Calculated properties

Ba₂CuTaS₆ (P3̄m1) by r2SCAN -> mean Bader charge on barium atoms 1.55 e, mean Bader charge on copper atoms 0.73 e, mean Bader charge on tantalum atoms 2.21 e, mean Bader charge on sulfur atoms -1.01 e
C₁₂H₁₁HgI₂N₉O (P1̄) by r2SCAN+rVV10 -> mean Bader charge on mercury atoms 0.62 e, mean Bader charge on carbon atoms 0.65 e, mean Bader charge on oxygen atoms -1.23 e, mean Bader charge on nitrogen atoms -0.98 e, mean Bader charge on hydrogen atoms 0.21 e, mean Bader charge on iodine atoms -0.33 e
Sr2Pd5Sn4 (Fmmm) by r2SCAN -> mean Bader charge on strontium atoms 1.45 e, mean Bader charge on palladium atoms -0.74 e, mean Bader charge on tin atoms 0.19 e
Ca₅PbS₆ (C2/m) by r2SCAN -> mean Bader charge on calcium atoms 1.52 e, mean Bader charge on lead atoms 1.05 e, mean Bader charge on sulfur atoms -1.45 e
Rb2BaZn2S4 (C2/m) by r2SCAN+rVV10 -> mean Bader charge on rubidium atoms 0.82 e, mean Bader charge on barium atoms 1.45 e, mean Bader charge on zinc atoms 0.88 e, mean Bader charge on sulfur atoms -1.21 e
SrZnBr4 (I41/a) by r2SCAN+rVV10 -> mean Bader charge on strontium atoms 1.61 e, mean Bader charge on zinc atoms 1.07 e, mean Bader charge on bromine atoms -0.67 e
ZrMnGa₂ (P4/mmm) by r2SCAN -> mean Bader charge on zirconium atoms 1.21 e, mean Bader charge on manganese atoms 0.17 e, mean Bader charge on gallium atoms -0.69 e
Li₄Ga₃Si₃O₁₂Cl sodalite by r2SCAN -> mean Bader charge on lithium atoms 0.91 e, mean Bader charge on gallium atoms 1.98 e, mean Bader charge on silicon atoms 3.32 e, mean Bader charge on oxygen atoms -1.55 e, mean Bader charge on chlorine atoms -0.90 e